Simulation summary

When a La-for-Ga substitution (La_Ga) in ordered Ga0.25Al0.75P in P-43m, No. 215 (alloy with ordered site occupancies) is calculated with DD-RSH-CAM (remark: this charge state isn't settled), the distance from the La atom to its nearest neighbour, P (charge +1) is 2.72 Å, the displacement of the La atom from the lattice site (charge +1) is 0.54 Å, the distance from the La atom to its nearest neighbour, P (charge 0) is 2.75 Å and the displacement of the La atom from the lattice site (charge 0) is 0.10 Å.